crystal & case & theory & remark & Δ_rE for separately adsorbed species [eV] \\
\hline
splitting of adsorbed O2 into 2 adsorbed oxygen atoms on the rhodium (211) surface carrying 1.7 cyclopentadienyl groups per square nanometer & 1.78 nm² cell & rev-vdW-DF2 & not checked against measurements; it may split as it lands; the search may have missed a lower arrangement of the layer & -2.44 \\